{"compound": "Mo(HBr)(NH)Br3* → Mo(NH)Br3* + HBr* on the Mo/N-terminated β-Mo2N(001) surface", "method": "RPBE//rev-vdW-DF2", "remark": "this method puts whole depositions too far uphill; the program warned about an electronic state", "reaction energy at infinite separation of the adsorbed species [eV]": -0.04}
{"compound": "decomposition of SiH3CH3* to CH3* + SiH3* on PF3-covered Co/Si-terminated CoSi(100) at 4.3 PF3/nm²", "system": "slab cell with a surface area of 1.17 nm²", "method": "rev-vdW-DF2", "remark": "not checked against measurements", "reaction energy at infinite separation of the adsorbed species [eV]": 0.05}
{"compound": "the reaction CH2OH* → HCHO* + H* on Al/Ru-terminated RuAl(110)", "method": "r2SCAN+rVV10//rev-vdW-DF2", "remark": "not checked against measurements; the slab's lower magnetic state isn't used", "reaction energy at infinite separation of the adsorbed species [eV]": -1.06}
{"compound": "clean Cu(111)", "system": "reaction Br* + H* → HBr (ligand's removal by adsorbed hydrogen; following HBr → Br* + H*), in-plane supercell area 0.88 nm²", "method": "r2SCAN+rVV10", "remark": "not checked against measurements", "energy of reaction to the separated products [eV]": 1.99}
{"compound": "non-crystalline GeSe", "system": "reaction Ge-Ge + CH3OH → Ge-OCH3 + H-Ge of one molecule with one Ge-Ge bond, averaged over 3 representative bonds", "method": "PBE0-D3(BJ) on r2SCAN+rVV10 geometries", "remark": "the same calculation in r2SCAN+rVV10 missed its lab check on reaction energies; a learned potential made the glass; many such bonds gave no path; at some sites the attacked bond doesn't fully break; at some sites it includes a lasting rearrangement of the glass", "E(product) − E(empty glass) − E(free molecule) [eV]": 1.24}
{"compound": "(111)-oriented germanium in which every top surface atom carries one H atom", "system": "etch step (*Ge)GeH3 → *GeH + GeH2(g) (GeH2 leaving), A_cell = 1.25 nm²", "method": "HSE06-D3(BJ)//r2SCAN+rVV10", "remark": "r2SCAN+rVV10 missed its lab check on desorption", "reaction energy for infinitely separated products [eV]": 2.47}
{"compound": "reaction TiCpCl3* + SiI3* → TiCpCl2* + SiClI3* on Si-terminated C49-TiSi2(021) (axes a < c < b)", "method": "rev-vdW-DF2", "remark": "this method puts whole depositions too far uphill; an adsorbed state has a lower form, perhaps behind a barrier; the surface itself rearranges; an adsorbate has partly split", "reaction energy at infinite separation of the adsorbed species [eV]": -0.23}
{"compound": "elementary step PF2* + * → PF* + F* on Pt(111)", "method": "optB88-vdW//rev-vdW-DF2", "remark": "not checked against measurements", "reaction energy at infinite separation of the adsorbed species [eV]": 0.99}
{"compound": "SiO2(0001) (α-quartz, 9.7 geminal SiOH/nm²)", "system": "etch step (*O)SiF3 + HCl(g) + NH3(g) → *OH + NH3(g) + SiClF3(g) (HCl breaking the last Si-O back bond, with NH3 as the proton's relay; once the site has reacted with 1 HF), A_cell = 1.44 nm²", "method": "HSE06-D3(BJ)//r2SCAN+rVV10 with a CCSD(T) cluster correction", "remark": "not checked against measurements", "reaction energy from separated reactants to separated products [eV]": 0.36, "reaction energy before product desorption (relative to isolated reactants) [eV]": -0.03, "energy to remove the two co-adsorbed product molecules to the gas phase [eV]": 0.39}
{"compound": "reaction Sc(cyclo[C(CH2)CHCHCHCH])* → Sc* + cyclo[C(CH2)CHCHCHCH]* on Sc/Si-terminated ScSi(010) (axes c < a < b)", "method": "optB88-vdW//rev-vdW-DF2", "remark": "this method puts whole depositions too far uphill", "reaction energy at infinite separation of the adsorbed species [eV]": 1.01}
{"compound": "the reaction Al(CH3CH(CH2)CH3)3F* + ZrF3* → Al(CH3CH(CH2)CH3)2F* + Zr(CH3CH(CH2)CH3)F3* on Al-terminated D023-ZrAl3(110)", "method": "r2SCAN+rVV10//rev-vdW-DF2", "remark": "this method puts whole depositions too far uphill", "reaction energy at infinite separation of the adsorbed species [eV]": -1.01}
{"compound": "reaction TaH(Cp)* → TaH* + (Cp)* on N-terminated ε-TaN(10-11)", "method": "r2SCAN+rVV10//rev-vdW-DF2", "remark": "this method puts whole depositions too far uphill", "reaction energy at infinite separation of the adsorbed species [eV]": 1.08}
{"compound": "the reaction Hf(N(CH3)2)2Cp(NH)* → Hf(N(CH3)2)2CpN* + H* on Hf/N-terminated HfN(100)", "method": "rev-vdW-DF2", "remark": "this method puts whole depositions too far uphill", "reaction energy at infinite separation of the adsorbed species [eV]": 0.43}
{"compound": "conversion of adsorbed CHC(O)CHCC and adsorbed oxygen into adsorbed CCCHC(C)O and adsorbed OH on Rh(100)", "method": "RPBE//rev-vdW-DF2", "remark": "not checked against measurements", "reaction energy at infinite separation of the adsorbed species [eV]": -0.32}
{"compound": "amorphous As2Se3", "system": "reaction As-Se + NH3 → As-NH2 + H-Se of one molecule with one As-Se bond, at one 2.43 Å bond picked for a low transition state and for a low product, with the attacked As bonded to 3 Se, and the leaving Se to 2 As at an angle of 91° to the bond", "method": "PBE0-D3(BJ) on r2SCAN+rVV10 geometries", "remark": "the same calculation in r2SCAN+rVV10 missed its lab check on reaction energies; a learned potential made the glass", "E(product) − E(empty glass) − E(free molecule) [eV]": 0.29}
{"compound": "Si0.5Ge0.5(100)-(2×1), with one H on each dimer atom", "system": "etch step H(g) → H (on the site's neighbour Ge), with the surface's Ge-Ge parted (the first reaction of H• near the Ge-Ge back bond of (*Ge)(*Si)(*SiH)GeH), near the site: one Ge that starts bonded to Si at 2.38, Ge at 2.44, Ge at 2.44 and Ge at 2.46 Å, 1.22 nm² cell", "method": "rev-vdW-DF2//r2SCAN+rVV10", "remark": "not checked against measurements; one random arrangement of the alloy", "E(product) − E(separated reactants) [eV]": -1.18}
{"compound": "non-crystalline La2O3", "system": "reaction La-O + H2 → La-H + H-O of one molecule with one La-O bond, attack at La 6-fold coordinated by O, leaving O 3-fold coordinated by La at 105° and 106° to the reacting bond, one 2.39 Å bond chosen for low TS and product energies", "method": "PBE0-D3(BJ) on r2SCAN+rVV10 geometries", "remark": "the same calculation in r2SCAN+rVV10 missed its lab check on reaction energies; a learned potential made the glass; other bonds change too; the search is unsure in glasses with a metal; the attacked bond doesn't fully break", "E(product) − E(empty glass) − E(free molecule) [eV]": -1.05}
{"compound": "the reaction SiClOCH3* → SiOCH3* + Cl* on Si-terminated HfSi(210) (axes b < c < a)", "method": "optB88-vdW//rev-vdW-DF2", "remark": "not checked against measurements", "reaction energy at infinite separation of the adsorbed species [eV]": -0.28}
{"compound": "reaction H2* → 2 H* on Si-terminated NiSi2(111) precovered with 9.5 Cl per nm²", "system": "slab cell with a surface area of 1.15 nm²", "method": "RPBE//rev-vdW-DF2", "remark": "not checked against measurements; the surface itself rearranges", "reaction energy at infinite separation of the adsorbed species [eV]": 0.08}
{"compound": "the reaction Ru(Me-amd)2(CO)2* + O* → Ru(Me-amd)(CO)2* + CH3NC(CH3)(O)NCH3* on Ru(0001)", "system": "Me-amd: N,N'-dimethylacetamidinate", "method": "RPBE//rev-vdW-DF2", "remark": "this method puts whole depositions too far uphill; a ligand is bound by another atom than usual", "reaction energy at infinite separation of the adsorbed species [eV]": 0.59}
{"compound": "the reaction MoOCl4* → MoCl4* + O* on Mo(321) precovered with 7.2 Cl per nm²", "system": "1.11 nm² cell", "method": "rev-vdW-DF2", "remark": "this method puts whole depositions too far uphill; an adsorbed state may be short-lived; it may split as it lands; the layer rearranges into a higher form than its reference, and a lower one may exist", "reaction energy at infinite separation of the adsorbed species [eV]": -1.41}
{"compound": "bond scission in adsorbed CH2C yielding CHC* + H* on the Ni/Si termination of NiSi(010) (Miller indices for b < a < c)", "method": "RPBE//rev-vdW-DF2", "remark": "not checked against measurements", "reaction energy at infinite separation of the adsorbed species [eV]": 0.75}
{"compound": "elementary step *Al(N(CH3)2)3Cl → *Al(N(CH3)2)3 + *Cl over the Al-terminated NiAl (100) facet", "method": "RPBE//rev-vdW-DF2", "remark": "this method puts whole depositions too far uphill", "reaction energy at infinite separation of the adsorbed species [eV]": -0.57}
{"compound": "hydroxylated α-Al2O3(0001) with 15.3 bridging OH per nm²", "system": "reaction O-H* + NbF5 → O-NbF4* + HF (first ligand exchange), A_cell = 1.37 nm²", "method": "rev-vdW-DF2//r2SCAN+rVV10", "remark": "not checked against measurements", "reaction energy from separated reactants to separated products [eV]": -1.25, "reaction energy ΔE_r before product desorption, referenced to the separated reactants [eV]": -1.95, "energy of desorption of the volatile reaction product [eV]": 0.70}